First-principles data

compound, case, method, remark, result
"thermal ALD of RuAl on Al-terminated RuAl(100) from RuCp2, then Al(CH3CH(CH2)CH3)3", "doses: 10 Pa for 2 s then 100 Pa for 10 s, with 5 s purges", a mean-field microkinetic model on RPBE//rev-vdW-DF2 (worse than guessing on published processes), "this model missed its lab check; the model has no sink for the precursor's carbon, so any that stays limits growth; no growth of RuAl; that may be false, as this functional puts deposition too far uphill", "net GPC (Al, 400 °C) 0.00 atoms/nm²; net GPC (Ru, 400 °C) 0.00 atoms/nm²"
Co(acac)2/AlCl3/H2 thermal ALD process for CoAl on Al/Co-terminated CoAl(110), "doses: 10 Pa for 2 s then 100 Pa for 10 s then 100 Pa for 10 s, with 5 s purges, acac: acetylacetonate", a mean-field microkinetic model on rev-vdW-DF2 (worse than guessing on published processes), "this model missed its lab check; the model has no sink for the precursor's carbon, so any that stays limits growth; self-limited growth, off the film's composition, with solid Al2O3 favoured; not yet steady", "net GPC (Al, 400 °C) 0.26 atoms/nm²; net GPC (Co, 400 °C) 0.53 atoms/nm²"